Compound & System & Method & Remark & Core-level Cl 2p3/2 binding energy (from the vacuum level of the adsorbate-free surface, calibrated to one measured line) [eV] \\
\hline
dehydrated amorphous SiO2 surface exposing strained silicon atoms and bearing 1.4 free OH groups per square nanometer & Cl atom (in CH3AlCl; bonded to Al; accepting an H bond from O) of reacted AlMe2Cl (split into CH3AlCl (on O) and CH3 (on Si)), adsorption density 0.69 nm⁻² & HSE06 ΔSCF on r2SCAN+rVV10 geometries & its lab check passed, but had no case like this; one small patch, and a learned potential made the glass; the surface is metastable, as it has a lower form; other products may be lower & 205.58 \\
bare Si(100), with buckled dimers (p(2×2)) & Cl atom (in Cl3Si; bonded to Si; one of 3 alike) of reacted SiCl4 (split into Cl3Si (on Si) and Cl (on Si)), coverage 0.85 per nm² & r2SCAN ΔSCF on r2SCAN+rVV10 geometries & its lab check passed, but had no case like this; other products may be lower & 204.84 \\